First-principles data

r2SCAN + SOC predicts that conduction electrons in orthorhombic CuSi2P3 (No. 44) (remark: The undoped crystal's own electrons and holes change the coefficient by 10 μV/K or more up to 10²⁰ per cm³ at 300 K, up to 10²⁰ at 600 K and up to 10²⁰ at 900 K, and the second set's often at heavier doping and lower temperature too. Those values hang on the overlap, and on giving electrons and holes the same relaxation time. r2SCAN can close a real gap. HSE06 gives these bands a gap of 0.27 eV) has a Seebeck coefficient at 300 K (doping 1e+18 per cm³) of -11 μV/K, a Seebeck coefficient at 300 K (doping 1e+19 per cm³) of -20 μV/K, a Seebeck coefficient at 300 K (doping 1e+20 per cm³) of -76 μV/K and a Seebeck coefficient at 300 K (doping 1e+21 per cm³) of -44 μV/K.
r2SCAN + SOC predicts that electrons in SrAl2Ge2O8 (P-3) has a Seebeck coefficient at 300 K (doping 1e+18 per cm³) of -390 μV/K, a Seebeck coefficient at 300 K (doping 1e+19 per cm³) of -201 μV/K and a Seebeck coefficient at 300 K (doping 1e+20 per cm³) of -62 μV/K.
r2SCAN + SOC predicts that conduction electrons in orthorhombic Sr2CaAsN (No. 74) (remark: The undoped crystal's own electrons and holes change the coefficient by 10 μV/K or more up to 10¹⁸ per cm³ at 900 K, and the second set's often at heavier doping and lower temperature too. Those values hang on the gap, and on giving electrons and holes the same relaxation time. r2SCAN usually makes a gap too narrow. HSE06 gives these bands a gap of 1.09 eV) has a Seebeck coefficient at 300 K (doping 1e+18 per cm³) of -322 μV/K, a Seebeck coefficient at 300 K (doping 1e+19 per cm³) of -144 μV/K and a Seebeck coefficient at 300 K (doping 1e+20 per cm³) of -45 μV/K.
HSE06 + SOC gives p-type carriers in orthorhombic Sr2ZnAsP (No. 36) a Seebeck coefficient at 300 K (doping 1e+18 per cm³) of 404 μV/K, a Seebeck coefficient at 300 K (doping 1e+19 per cm³) of 218 μV/K, a Seebeck coefficient at 300 K (doping 1e+20 per cm³) of 94 μV/K and a Seebeck coefficient at 300 K (doping 1e+21 per cm³) of 39 μV/K.
r2SCAN + SOC predicts that electrons in Zr3Ni4Bi2Sb2 (I-42m) (remark: The undoped crystal's own electrons and holes change the coefficient by 10 μV/K or more up to 10¹⁸ per cm³ at 600 K and up to 10¹⁹ at 900 K, and the second set's often at heavier doping and lower temperature too. Those values hang on the gap, and on giving electrons and holes the same relaxation time. HSE06 gives these bands a gap of 0.59 eV) has a Seebeck coefficient at 300 K (doping 1e+18 per cm³) of -534 μV/K, a Seebeck coefficient at 300 K (doping 1e+19 per cm³) of -341 μV/K, a Seebeck coefficient at 300 K (doping 1e+20 per cm³) of -175 μV/K and a Seebeck coefficient at 300 K (doping 1e+21 per cm³) of -60 μV/K.
HSE06 + SOC gives conduction electrons in layered perovskite strontium pyroniobate (No. 36) a Seebeck coefficient at 300 K (doping 1e+18 per cm³) of -536 μV/K, a Seebeck coefficient at 300 K (doping 1e+19 per cm³) of -339 μV/K, a Seebeck coefficient at 300 K (doping 1e+20 per cm³) of -155 μV/K and a Seebeck coefficient at 300 K (doping 1e+21 per cm³) of -62 μV/K.
HSE06 + SOC gives p-type carriers in trigonal Hf2(CN2)N2 (No. 164) a Seebeck coefficient at 300 K (doping 1e+18 per cm³) of 632 μV/K, a Seebeck coefficient at 300 K (doping 1e+19 per cm³) of 434 μV/K, a Seebeck coefficient at 300 K (doping 1e+20 per cm³) of 236 μV/K and a Seebeck coefficient at 300 K (doping 1e+21 per cm³) of 65 μV/K.
r2SCAN + SOC gives electrons in Ca2OTe (P4/nmm) a Seebeck coefficient at 300 K (doping 1e+18 per cm³) of -391 μV/K, a Seebeck coefficient at 300 K (doping 1e+19 per cm³) of -202 μV/K and a Seebeck coefficient at 300 K (doping 1e+20 per cm³) of -64 μV/K.
r2SCAN + SOC predicts that electrons in AgZn2AlSe4 (I-42m) has a Seebeck coefficient at 300 K (doping 1e+18 per cm³) of -248 μV/K, a Seebeck coefficient at 300 K (doping 1e+19 per cm³) of -91 μV/K and a Seebeck coefficient at 300 K (doping 1e+20 per cm³) of -24 μV/K.
r2SCAN + SOC predicts that p-type carriers in hexagonal BaZrSi3O9 (barium zirconium trisilicate) (No. 188) has a Seebeck coefficient at 300 K (doping 1e+18 per cm³) of 702 μV/K, a Seebeck coefficient at 300 K (doping 1e+19 per cm³) of 504 μV/K, a Seebeck coefficient at 300 K (doping 1e+20 per cm³) of 305 μV/K and a Seebeck coefficient at 300 K (doping 1e+21 per cm³) of 113 μV/K.
r2SCAN + SOC predicts that p-type carriers in tetragonal ordered Cd0.5Zn0.5SnAs2 (No. 82) (remark: The undoped crystal's own electrons and holes change the coefficient by 10 μV/K or more up to 10¹⁸ per cm³ at 300 K, up to 10¹⁹ at 600 K and up to 10²⁰ at 900 K, and the second set's often at heavier doping and lower temperature too. Those values, of which some even have their sign reversed, hang on the gap, and on giving electrons and holes the same relaxation time. r2SCAN usually makes a gap too narrow. HSE06 gives these bands a gap of 0.45 eV) has a Seebeck coefficient at 300 K (doping 1e+18 per cm³) of 166 μV/K, a Seebeck coefficient at 300 K (doping 1e+19 per cm³) of 248 μV/K, a Seebeck coefficient at 300 K (doping 1e+20 per cm³) of 104 μV/K and a Seebeck coefficient at 300 K (doping 1e+21 per cm³) of 41 μV/K.
HSE06 + SOC predicts that conduction electrons in orthorhombic PbCdO3 (No. 62) has a Seebeck coefficient at 300 K (doping 1e+18 per cm³) of -251 μV/K, a Seebeck coefficient at 300 K (doping 1e+19 per cm³) of -93 μV/K and a Seebeck coefficient at 300 K (doping 1e+20 per cm³) of -25 μV/K.
r2SCAN + SOC predicts that electrons in ScGaO3 (R-3) has a Seebeck coefficient at 300 K (doping 1e+18 per cm³) of -776 μV/K, a Seebeck coefficient at 300 K (doping 1e+19 per cm³) of -578 μV/K, a Seebeck coefficient at 300 K (doping 1e+20 per cm³) of -381 μV/K and a Seebeck coefficient at 300 K (doping 1e+21 per cm³) of -191 μV/K.
r2SCAN + SOC gives holes in Mg6CdZnO8 (P4/mmm) a Seebeck coefficient at 300 K (doping 1e+18 per cm³) of 516 μV/K, a Seebeck coefficient at 300 K (doping 1e+19 per cm³) of 318 μV/K, a Seebeck coefficient at 300 K (doping 1e+20 per cm³) of 123 μV/K and a Seebeck coefficient at 300 K (doping 1e+21 per cm³) of 29 μV/K.
HSE06 + SOC gives p-type carriers in monoclinic Ag2GeF6 (silver hexafluorogermanate) (No. 14) (remark: The holes are so heavy that they may hop rather than move in bands, which the calculation assumes) a Seebeck coefficient at 300 K (doping 1e+18 per cm³) of 838 μV/K, a Seebeck coefficient at 300 K (doping 1e+19 per cm³) of 639 μV/K, a Seebeck coefficient at 300 K (doping 1e+20 per cm³) of 441 μV/K and a Seebeck coefficient at 300 K (doping 1e+21 per cm³) of 242 μV/K.
HSE06 + SOC predicts that conduction electrons in tetragonal Ruddlesden-Popper Sr3Hf2O7 has a Seebeck coefficient at 300 K (doping 1e+18 per cm³) of -474 μV/K, a Seebeck coefficient at 300 K (doping 1e+19 per cm³) of -277 μV/K, a Seebeck coefficient at 300 K (doping 1e+20 per cm³) of -94 μV/K and a Seebeck coefficient at 300 K (doping 1e+21 per cm³) of -31 μV/K.